Calculated properties

[r2SCAN molecular dynamics] F-modified Si(100) (8.5 F nm⁻² added to the bare p(2×2) buckled-dimer reconstruction), one impact of a neutral 25 eV Ar atom, incident along the normal, on a line that passes 0.78 Å from F 1.4 Å above the top and 0.24 Å from Si 0.1 Å below the top, slab at 0 K, depths below the host's highest atom, negative above it (remark: one trajectory, not a mean): kinetic energy of the slab (at 487.1 fs) = 4.47 eV
[r2SCAN molecular dynamics] clean W(100) surface, one impact of a neutral 8 eV He atom, incident along the normal, on a line that passes 1.29 Å from W at the top and 1.64 Å from W at the top, slab at 0 K, depths below the host's highest atom, negative above it (remark: one trajectory, not a mean): kinetic energy of the slab (at 0.7 fs) = 0.00 eV, kinetic energy of the slab (at 4 fs) = 0.00 eV, kinetic energy of the slab (at 7.4 fs) = 0.00 eV, kinetic energy of the slab (at 10.9 fs) = 0.00 eV, kinetic energy of the slab (at 14.9 fs) = 0.02 eV, kinetic energy of the slab (at 20.6 fs) = 0.22 eV